Computed values

With DFT (LDA), we obtain for the (11-20) surface of CdNiO2 in P3m1 (6.5 Å film) a magnetization M of 0.48 μB per atom.